Simulation summary

A Ga atom (bonded to 4 O at 1.84 to 1.90 Å) in amorphous InGaZnO4 quenched at 3 K/ps (pristine, quenched model 5) was studied in r2SCAN with semicore states (remark: such values missed their lab check; a learned potential made the glass), where its C_Q (e²qQ/h) of ⁷¹Ga equals 19.4 MHz.